Relaxed structures from a DFT study of an O vacancy near the interface of orthorhombic HfO2(100) on amorphous Al2O3

They can include metastable forms and reference structures, such as a clean host or a free molecule. Learned potentials proposed many of the starting structures, and made any amorphous part.

A periodic cell (Al108Hf100O361, charge -1, net moment 1 μB), relaxed in HSE06:
569
Lattice="11.312 11.2991 0 -11.2096 11.2991 0 0 0 24.4026" pbc="T T T"
O -4.121 15.259 0.05
O -7.645 8.148 0.106
O 3.61 8.159 0.109
O -3.764 8.662 0.109
O 7.484 8.683 0.111
O 4.494 10.74 0.088
O -6.779 10.754 0.096
O -5.044 12.898 0.107
O 6.236 12.896 0.097
O 7.145 15.262 0.056
O 1.385 3.413 0.159
O -2.661 6.094 0.171
O 1.434 14.704 0.162
O -6.531 15.778 0.242
O 4.728 15.775 0.23
O -2.617 17.406 0.164
O -1.22 10.055 0.372
O 10.044 10.058 0.367
O -0.164 6.471 0.522
O -9.45 10.969 0.54
O 1.817 10.967 0.52
O -2.278 13.484 0.478
O 8.986 13.485 0.476
O -0.121 17.771 0.528
Hf 6.401 11.073 0.946
Hf -4.888 11.078 0.982
Hf 4.138 6.378 1.055
Hf -9.318 12.974 1.127
Hf 1.951 12.964 1.126
Hf -2.384 15.548 1.139
Hf 4.185 17.67 1.056
Hf -2.422 4.24 1.15
Hf -0.202 8.335 1.218
Hf -0.145 19.643 1.214
Hf 1.079 5.077 1.419
Hf 1.117 16.37 1.417
Hf -3.733 7.194 1.503
Hf -8.002 9.695 1.466
Hf 3.246 9.705 1.459
Hf -1.378 11.926 1.547
Hf -5.686 14.333 1.474
Hf 5.576 14.338 1.463
Hf -3.673 18.514 1.508
Hf 9.889 11.928 1.555
O 3.815 13.109 1.817
O -7.48 13.111 1.889
O -3.125 10.918 1.978
O 8.15 10.914 1.968
O 1.603 19.826 2.05
O -0.646 4.031 2.082
O 1.54 8.572 2.071
O -0.611 15.326 2.069
O -5.35 6.143 2.217
O 5.915 6.196 2.23
O -1.831 7.906 2.404
O -6.145 10.142 2.44
O -1.768 19.214 2.414
O 0.433 1.165 2.488
O 2.799 5.664 2.506
O 5.09 10.192 2.452
O 0.477 12.447 2.479
O -3.914 14.705 2.541
O 2.853 16.92 2.513
O 7.349 14.709 2.554
O -7.397 7.95 2.716
O 3.863 7.986 2.716
O -5.212 12.517 2.706
O 6.099 12.512 2.682
O 1.657 3.408 2.756
O -2.913 5.648 2.785
O -0.717 10.238 2.835
O 1.677 14.682 2.764
O -2.867 16.953 2.778
O -0.638 21.56 2.831
O 0.4 6.37 3.116
O -4.162 8.494 3.126
O 7.11 8.535 3.115
O 2.658 10.893 3.13
O 0.454 17.641 3.128
O -8.572 10.796 3.154
O -1.842 13.061 3.212
O 9.429 13.071 3.215
O 4.931 15.225 3.23
O -6.323 15.283 3.203
Hf -2.478 9.611 3.69
Hf 8.821 9.637 3.701
Hf 4.391 11.94 3.706
Hf -0.102 2.872 3.768
Hf -4.683 5.113 3.848
Hf 2.127 7.396 3.766
Hf -6.983 12.026 3.779
Hf -0.105 14.18 3.761
Hf -4.631 16.419 3.846
Hf 2.163 18.705 3.772
Hf 3.101 4.05 4.131
Hf -1.399 6.325 4.076
Hf -5.955 8.643 4.072
Hf 5.334 8.626 4.074
Hf 0.813 10.846 4.091
Hf -10.406 10.917 4.112
Hf -3.695 13.108 4.059
Hf 7.591 13.133 4.072
Hf 3.113 15.369 4.102
Hf -1.354 17.631 4.073
O 0.95 8.812 4.648
O -3.551 11.047 4.633
O 7.697 11.064 4.622
O 3.218 13.307 4.625
O 1 20.115 4.639
O -1.267 4.298 4.674
O -5.823 6.578 4.696
O 5.453 6.604 4.701
O -1.248 15.604 4.661
O 2.405 5.818 5.122
O -2.071 8.072 5.075
O -6.605 10.373 5.125
O 4.684 10.367 5.1
O 0.205 12.583 5.109
O -4.312 14.813 5.144
O 2.461 17.112 5.116
O -2.027 19.37 5.074
O 0.043 1.302 5.177
O 6.959 14.836 5.174
O 3.545 8.106 5.349
O 5.828 12.599 5.342
O 1.36 3.512 5.363
O -3.187 5.799 5.361
O -7.712 8.086 5.352
O -0.924 10.325 5.407
O 10.312 10.324 5.396
O -5.413 12.553 5.354
O 1.353 14.836 5.38
O -3.152 17.097 5.362
O 4.342 4.355 5.839
O -0.185 6.542 5.821
O -4.68 8.816 5.808
O 6.59 8.831 5.815
O 2.078 11.051 5.833
O -2.417 13.312 5.818
O 8.802 13.312 5.849
O 4.364 15.578 5.843
O -0.14 17.843 5.816
O -9.231 10.993 5.887
Hf -9.262 13.033 6.31
Hf -2.546 4.057 6.392
Hf 4.209 6.371 6.384
Hf -0.294 8.589 6.377
Hf -4.782 10.842 6.374
Hf 6.489 10.864 6.364
Hf 1.991 13.082 6.379
Hf -2.522 15.348 6.388
Hf 4.261 17.633 6.379
Hf -0.239 19.901 6.359
Hf 0.977 5.108 6.712
Hf -3.53 7.382 6.698
Hf -8.005 9.632 6.739
Hf 3.251 9.663 6.726
Hf -1.278 11.903 6.703
Hf 9.993 11.911 6.716
Hf -5.815 14.13 6.669
Hf 5.525 14.159 6.73
Hf 1.005 16.417 6.713
Hf -3.478 18.687 6.7
O -5.209 6.221 7.249
O -0.722 3.954 7.29
O 6.045 6.251 7.258
O 1.528 8.55 7.291
O -2.978 10.765 7.305
O 8.277 10.761 7.306
O -7.464 12.933 7.266
O 3.813 12.998 7.29
O -0.688 15.254 7.289
O 1.578 19.802 7.283
O 0.474 1.112 7.745
O 2.738 5.661 7.699
O -1.763 7.92 7.743
O 0.508 12.408 7.713
O -4.002 14.69 7.719
O 2.781 16.932 7.697
O -1.707 19.216 7.742
O -6.21 10.143 7.797
O 5.045 10.17 7.776
O 7.292 14.703 7.755
O 1.607 3.402 8.03
O -2.839 5.639 7.964
O -7.369 7.9 7.973
O 3.888 7.931 7.975
O -0.646 10.151 8
O -5.101 12.425 8.006
O 6.177 12.442 8.004
O 1.655 14.664 8.022
O -2.801 16.93 7.96
O -0.586 21.45 7.989
O 0.394 6.258 8.441
O -4.1 8.46 8.455
O 7.163 8.469 8.457
O -8.558 10.712 8.517
O 2.695 10.758 8.493
O -1.844 13.049 8.469
O 9.428 13.052 8.481
O -6.338 15.233 8.463
O 4.946 15.253 8.483
O 0.439 17.535 8.456
Hf -0.175 2.839 9.012
Hf -4.656 5.125 8.988
Hf 2.12 7.352 8.979
Hf -2.436 9.663 9.046
Hf 8.831 9.665 9.039
Hf -6.841 11.854 9.022
Hf 4.429 11.869 9.018
Hf -0.15 14.14 9.011
Hf -4.625 16.407 8.965
Hf 2.163 18.644 8.978
Hf 3.084 3.991 9.345
Hf -1.41 6.352 9.331
Hf -10.432 10.773 9.278
Hf 0.828 10.762 9.278
Hf 3.139 15.288 9.34
Hf -1.373 17.651 9.327
Hf -5.892 8.531 9.385
Hf 5.374 8.529 9.383
Hf -3.654 13.127 9.38
Hf 7.628 13.131 9.401
O -5.911 6.49 9.819
O 5.34 6.485 9.813
O 0.937 8.758 9.908
O -8.032 13.241 9.909
O 3.238 13.249 9.916
O 0.985 20.053 9.903
O -1.227 4.33 9.983
O -3.575 11.104 9.954
O 7.69 11.104 9.955
O -1.187 15.626 9.978
O 2.43 5.718 10.227
O 2.489 17.011 10.224
O 0.182 1.19 10.302
O 0.242 12.487 10.277
O -4.235 14.862 10.325
O 7.029 14.868 10.341
O -1.997 8.081 10.393
O -1.951 19.38 10.392
O -3.231 5.848 10.517
O -6.534 10.293 10.496
O 4.727 10.297 10.482
O -3.19 17.144 10.51
O -7.75 8.026 10.633
O 3.512 8.029 10.634
O -0.99 10.38 10.595
O 10.272 10.378 10.589
O 1.306 3.457 10.698
O -5.499 12.623 10.68
O 5.767 12.626 10.677
O 1.35 14.759 10.685
O -4.527 8.845 11.003
O 6.726 8.843 11.006
O -2.372 13.312 11.146
O -0.193 6.582 11.173
O -9.166 10.879 11.181
O 2.096 10.88 11.175
O 8.888 13.314 11.157
O -6.877 15.521 11.213
O 4.382 15.521 11.212
O -0.148 17.878 11.17
Hf -9.337 12.854 11.494
Hf 1.921 12.856 11.485
Hf -2.665 4.133 11.622
Hf 4.082 6.255 11.598
Hf -0.249 8.706 11.62
Hf -2.621 15.429 11.613
Hf 4.133 17.553 11.599
Hf -0.197 20.002 11.613
Hf -4.768 10.81 11.671
Hf 6.495 10.809 11.668
Hf 0.798 5.027 11.875
Hf -3.421 7.375 11.937
Hf 0.846 16.325 11.871
Hf -3.372 18.67 11.932
Hf -7.883 9.505 12.088
Hf 3.379 9.508 12.086
Hf -1.241 11.906 12.133
Hf 10.03 11.906 12.134
Hf -5.892 14.022 12.179
Hf 5.373 14.025 12.178
O -5.381 6.779 12.333
O 5.878 6.777 12.331
O -0.856 4.085 12.637
O -0.81 15.385 12.629
O 2.357 5.896 12.712
O -2.867 10.628 12.666
O 8.395 10.628 12.662
O -7.809 13.257 12.729
O 3.449 13.258 12.723
O 2.405 17.195 12.707
O 1.49 8.497 12.762
O 1.54 19.794 12.761
O 0.405 1.62 12.908
O 0.449 12.921 12.895
O -4.126 14.676 12.936
O 7.138 14.679 12.942
O -2.957 5.675 13.073
O -1.62 8.05 13.094
O -0.205 10.303 13.078
O -2.909 16.972 13.068
O -1.569 19.347 13.09
O -0.153 21.6 13.076
O -6.069 9.773 13.167
O 5.191 9.776 13.162
O -5.116 12.217 13.171
O 6.145 12.219 13.168
O -7.459 7.681 13.397
O 3.802 7.685 13.396
O -3.899 8.209 13.812
O 7.362 8.208 13.809
O -1.86 1.935 13.888
Al -0.329 2.949 13.924
O 1.365 3.855 13.878
Al -5.654 7.754 13.872
Al 5.606 7.755 13.869
O -8.409 10.402 13.872
O 2.852 10.405 13.871
O -1.813 13.235 13.885
Al -0.282 14.25 13.917
O 1.412 15.154 13.87
Al 2.101 7.135 14.016
Al -2.616 9.469 14.041
Al 8.644 9.468 14.036
Al 2.151 18.431 14.015
O -6.807 15.063 14.117
O 4.453 15.063 14.114
Al 1.184 9.879 14.161
Al -8.331 14.172 14.158
Al 2.928 14.173 14.152
Al 1.234 21.175 14.159
Al -3.315 14.007 14.328
Al 7.95 14.006 14.331
O 0.314 6.338 14.434
O 0.364 17.636 14.433
Al -3.598 5.705 14.715
Al -1.123 7.322 14.701
Al -3.548 17.006 14.71
Al -1.072 18.62 14.698
O -5.348 6.046 14.784
O 5.912 6.048 14.783
Al -4.839 11.625 14.795
Al 6.422 11.626 14.791
Al -7.064 9.912 14.974
Al 4.195 9.914 14.973
Al 4.46 5.135 15.179
O -3.51 10.508 15.226
O 7.75 10.507 15.221
Al 4.511 16.432 15.179
O 2.751 5.792 15.333
O 1.575 8.394 15.262
O 2.8 17.087 15.331
O 1.626 19.69 15.262
O -3.184 4.111 15.399
Al 0.969 4.936 15.376
O -1.263 9.015 15.364
O -3.135 15.411 15.393
Al 1.02 16.233 15.373
O -1.212 20.312 15.361
O -6.021 8.483 15.467
O 5.239 8.486 15.464
O -4.242 13.102 15.462
O 7.019 13.101 15.461
O -8.891 13.401 15.534
O 2.365 13.407 15.53
O -0.486 3.834 15.569
O -10.498 10.939 15.601
O 0.764 10.942 15.602
O -0.436 15.134 15.564
O -2.37 6.571 15.707
O -2.319 17.869 15.704
O -6.216 11.285 15.773
O 5.044 11.287 15.77
O -8.039 9.913 16.497
O 3.22 9.917 16.496
Al -9.575 12.198 16.49
Al 1.688 12.202 16.488
Al -1.913 3.953 16.646
Al -0.293 9.926 16.553
Al -1.864 15.254 16.64
Al -0.243 21.222 16.551
O 4.422 4.862 16.933
Al 2.202 8.616 16.918
Al -3.09 10.259 16.92
Al 8.169 10.259 16.916
O 4.473 16.161 16.934
Al 2.253 19.912 16.917
Al -5.176 8.109 16.974
Al 6.085 8.11 16.971
O 1.156 5.222 17.198
Al -3.913 13.28 17.154
Al 7.347 13.28 17.153
O 1.206 16.518 17.197
O -2.22 2.303 17.279
O -3.441 8.589 17.293
O 7.819 8.589 17.289
O -2.167 13.604 17.275
Al 2.909 5.65 17.448
O -4.64 6.429 17.415
O -1.494 10.845 17.415
O 9.765 10.843 17.411
O -4.589 17.729 17.413
Al -6.935 10.969 17.461
Al 4.327 10.971 17.459
Al 2.959 16.946 17.451
Al -2.734 6.854 17.631
Al -2.683 18.152 17.627
O 0.447 1.367 17.739
O 3.09 7.368 17.741
O -3.955 11.589 17.719
O 7.303 11.588 17.714
O 0.501 12.668 17.738
O 3.139 18.664 17.742
O 0.719 9.151 17.783
O -8.431 11.951 17.831
O 2.834 11.958 17.829
O 0.77 20.448 17.782
O -5.934 9.392 17.899
O 5.327 9.393 17.895
O -4.791 14.506 17.878
O 6.467 14.504 17.879
Al -5.3 16.137 17.895
Al 5.96 16.136 17.897
O -2.284 5.061 17.967
O -2.234 16.361 17.964
O -0.977 7.15 18.228
Al -1.161 12.466 18.23
Al 10.097 12.461 18.235
O -0.927 18.449 18.227
Al 0.208 5.85 18.564
Al 0.256 17.147 18.563
O -6.18 11.59 18.992
O 5.081 11.586 18.994
Al -9.579 12.401 19.145
Al 1.683 12.4 19.145
O 3.097 5.346 19.273
Al 0.04 8.328 19.278
O 3.147 16.642 19.275
Al 0.091 19.626 19.277
Al -4.345 11.418 19.434
Al 6.919 11.418 19.43
O 1.21 6.996 19.456
O 1.259 18.293 19.457
Al -6.276 9.216 19.589
Al 4.985 9.22 19.584
O 1.669 2.858 19.712
O -3.308 6.789 19.71
Al 3.048 7.238 19.73
O 1.718 14.155 19.716
O -5.387 16.23 19.659
O 5.875 16.229 19.661
O -3.257 18.089 19.707
Al 3.098 18.535 19.733
O -1.101 2.138 19.764
O -0.447 4.751 19.771
O -6.287 7.475 19.845
O 4.975 7.478 19.842
O -8.053 9.19 19.818
O 3.208 9.191 19.814
O -1.055 13.433 19.763
O -0.399 16.048 19.77
Al -2.255 5.142 19.946
O 8.82 11.503 19.938
Al -2.206 16.441 19.945
O -10.735 11.156 19.95
O 0.523 11.156 19.952
O -2.45 11.498 19.952
O -1.477 8.883 20.122
O -1.425 20.184 20.121
Al 3.043 3.888 20.218
Al 3.093 15.185 20.223
O -3.181 3.709 20.3
Al -4.982 6.448 20.328
Al 6.278 6.449 20.324
O -4.856 9.997 20.343
O 6.413 9.993 20.336
O -4.429 12.929 20.345
O 6.836 12.927 20.346
O -6.78 14.134 20.311
O 4.481 14.133 20.316
O -3.131 15.008 20.303
Al 0.09 3.218 20.398
Al -6.791 12.384 20.428
Al 4.47 12.382 20.428
Al 0.137 14.514 20.398
O -8.472 11.869 20.495
O 2.789 11.867 20.492
Al -4.966 14.677 20.468
Al 6.297 14.676 20.469
Al -1.048 10.563 20.645
Al 10.217 10.564 20.642
Al -2.646 13.29 20.616
Al 8.619 13.293 20.614
Al -9.213 10.222 20.728
Al 2.047 10.221 20.728
O 0.815 8.926 20.956
O 0.867 20.226 20.953
Al -2.392 7.682 21.137
Al -2.341 18.982 21.132
O -1.981 5.983 21.564
O -1.93 17.286 21.562
O 3.023 7.168 21.78
O 3.071 18.466 21.783
O 2.512 4.297 21.911
O -6.233 11.615 21.949
O 5.029 11.609 21.946
O 2.559 15.595 21.915
O -3.552 8.699 22.026
O 7.711 8.699 22.027
O 0.224 2.767 22.103
O -4.874 6.246 22.063
Al -4.96 10.279 22.098
Al 6.303 10.274 22.09
O 0.268 14.067 22.104
O -4.823 17.544 22.06
O -5.013 14.809 22.278
O 6.26 14.811 22.279
O 0.468 6.343 22.43
Al 0.274 8.097 22.394
O -8.496 10.085 22.404
O 2.766 10.081 22.402
O -1.01 10.557 22.393
O 10.256 10.563 22.391
O -2.509 13.365 22.384
O 8.762 13.366 22.381
O 0.517 17.643 22.434
Al 0.327 19.398 22.393
O -5.989 8.879 22.533
O 5.274 8.875 22.529
Al 2.128 5.899 22.629
Al 2.177 17.197 22.634
Al -7.686 8.538 22.79
Al 3.576 8.537 22.787
Al 1.793 2.994 22.9
O -1.435 7.979 22.884
Al 1.838 14.288 22.901
O -1.382 19.282 22.883
Al -4.701 7.766 23.1
Al 6.56 7.764 23.097
Al -7.579 11.457 23.102
Al 3.683 11.453 23.101
Al -1.238 5.997 23.292
Al -1.19 17.301 23.29
Al -1.109 2.48 23.401
Al -2.459 9.566 23.395
Al 8.81 9.57 23.389
O -3.866 10.849 23.392
O 7.403 10.855 23.375
O -8.478 12.92 23.403
O 2.778 12.915 23.392
Al -3.948 13.782 23.391
Al -1.066 13.778 23.401
Al 7.329 13.791 23.391
Al -5.185 16.271 23.395
Al 6.08 16.271 23.396
O -1.254 4.223 23.775
O 0.813 8.923 23.817
Al 0.255 10.662 23.795
O -1.21 15.526 23.771
O 0.869 20.225 23.813
Al 0.314 21.965 23.799
O -0.146 1.122 24.221
O -0.103 12.415 24.216
O 2.431 5.828 24.349
O -5.367 6.669 24.316
O 5.894 6.669 24.312
O 2.473 17.123 24.356
